Simulation summary

## Rb2 Se2 in P-62m
r²SCAN+rVV10 and r²SCAN results
largest longitudinal e: 0.03 C/m²
largest longitudinal d: 2.3 pC/N
largest shear d: 4.6 pC/N
size of hydrostatic d: 0.0 pC/N
largest longitudinal g: 56.2 mV m/N
largest thickness coupling k2: 0.1 %

## Ba2 Ho1 In1 Se5 in Cmc21
r²SCAN+rVV10 and r²SCAN results
largest longitudinal e: 0.21 C/m²
largest longitudinal d: 4.3 pC/N
largest shear d: 6.7 pC/N
size of hydrostatic d: 3.7 pC/N
largest longitudinal g: 37.6 mV m/N
largest thickness coupling k2: 0.6 %

## Al2Te2Se in Imm2
r²SCAN+rVV10 and r²SCAN results
largest longitudinal e: 0.23 C/m²
largest longitudinal d: 4.5 pC/N
largest shear d: 10.6 pC/N
size of hydrostatic d: 2.6 pC/N
largest longitudinal g: 61.2 mV m/N
largest thickness coupling k2: 1.0 %

## hexagonal neodymium(III) phosphate
r2SCAN meta-GGA results
largest longitudinal e: 0.00 C/m²
largest longitudinal d: 0.0 pC/N
largest shear d: 0.7 pC/N
size of hydrostatic d: 0.0 pC/N
largest longitudinal g: 0.0 mV m/N
largest thickness coupling k2: 0.0 %

## S8 Tl1 V5 in Cm
r²SCAN and PBEsol+U results
largest longitudinal e: 0.24 C/m²
largest longitudinal d: 3.3 pC/N
largest shear d: 8.0 pC/N
size of hydrostatic d: 1.0 pC/N
largest longitudinal g: 11.3 mV m/N
largest thickness coupling k2: 0.2 %

## Ca3LaP3 in P213
r2SCAN meta-GGA results
largest longitudinal e: 0.33 C/m²
largest longitudinal d: 6.1 pC/N
largest shear d: 10.5 pC/N
size of hydrostatic d: 0.0 pC/N
largest longitudinal g: 28.0 mV m/N
largest thickness coupling k2: 0.5 %

## Gd5 O12 Y3 in I212121
r²SCAN and HSE06 results
largest longitudinal e: 0.00 C/m²
largest longitudinal d: 0.0 pC/N
largest shear d: 0.1 pC/N
size of hydrostatic d: 0.0 pC/N
largest longitudinal g: 0.1 mV m/N
largest thickness coupling k2: 0.0 %

## LuFe2O4 in Pm
r²SCAN+U and HSE06 results
largest longitudinal e: 3.39 C/m²
largest longitudinal d: 24.5 pC/N
largest shear d: 36.6 pC/N
size of hydrostatic d: 12.2 pC/N
largest longitudinal g: 51.6 mV m/N
largest thickness coupling k2: 13.5 %

## huntite-type erbium aluminium borate
r2SCAN meta-GGA results
largest longitudinal e: 0.92 C/m²
largest longitudinal d: 5.3 pC/N
largest shear d: 11.9 pC/N
size of hydrostatic d: 0.0 pC/N
largest longitudinal g: 53.9 mV m/N
largest thickness coupling k2: 2.3 %

## ferroelectric sodium nitrite
r2SCAN meta-GGA results
largest longitudinal e: 0.11 C/m²
largest longitudinal d: 8.9 pC/N
largest shear d: 21.9 pC/N
size of hydrostatic d: 1.9 pC/N
largest longitudinal g: 249 mV m/N
largest thickness coupling k2: 1.1 %

## InSbS in Cm
r²SCAN+rVV10 and r²SCAN results
largest longitudinal e: 0.89 C/m²
largest longitudinal d: 24.7 pC/N
largest shear d: 26.9 pC/N
size of hydrostatic d: 17.6 pC/N
largest longitudinal g: 193 mV m/N
largest thickness coupling k2: 12.7 %

## Ca1 Ge4 O9 in C2
r2SCAN meta-GGA results
largest longitudinal e: 1.25 C/m²
largest longitudinal d: 12.0 pC/N
largest shear d: 25.4 pC/N
size of hydrostatic d: 5.9 pC/N
largest longitudinal g: 102 mV m/N
largest thickness coupling k2: 8.2 %

## spinel CuIn5S8
r2SCAN meta-GGA results
largest longitudinal e: 0.04 C/m²
largest longitudinal d: 0.5 pC/N
largest shear d: 0.9 pC/N
size of hydrostatic d: 0.0 pC/N
largest longitudinal g: 4.4 mV m/N
largest thickness coupling k2: 0.0 %

## Al1 F6 Ga1 Zn1 in P312
r2SCAN meta-GGA results
largest longitudinal e: 0.41 C/m²
largest longitudinal d: 11.7 pC/N
largest shear d: 24.3 pC/N
size of hydrostatic d: 0.0 pC/N
largest longitudinal g: 115 mV m/N
largest thickness coupling k2: 1.9 %

## ordered MoSe1.5S0.5 in P3m1
r²SCAN+rVV10 and r²SCAN results
largest longitudinal e: 0.14 C/m²
largest longitudinal d: 2.9 pC/N
largest shear d: 2.1 pC/N
size of hydrostatic d: 2.8 pC/N
largest longitudinal g: 49.5 mV m/N
largest thickness coupling k2: 0.7 %

## lead aluminate in Ama2
r2SCAN meta-GGA results
largest longitudinal e: 0.65 C/m²
largest longitudinal d: 10.9 pC/N
largest shear d: 27.2 pC/N
size of hydrostatic d: 2.5 pC/N
largest longitudinal g: 98.5 mV m/N
largest thickness coupling k2: 3.6 %